Computed values

* tetragonal SnSe2 in I-42d, under uniaxial strain of -1.5% in the [110] direction: HSE lattice parameter a 6.182 angstrom, c 10.44 angstrom, calculated density 4.607 g cm⁻³, avg. NN distance r_NN 2.541 angstrom, shortest Se–neighbor distance in the first coordination shell 2.541 angstrom, longest Se bond length in the first coordination shell 2.541 angstrom; vs experiment: unstrained SnSe2 (trigonal, P-3m1): density 6.01 g/cm³
* monoclinic PbSi3C3Sn in Pm, +2% biaxial strain in (001), no Poisson relaxation: GGA-PBEsol DOS near E_F (about ±0.2 eV) 0.281 states/eV per atom, E_strain 9.882 meV/atom, average in-plane stress (tensile positive) 4.727 GPa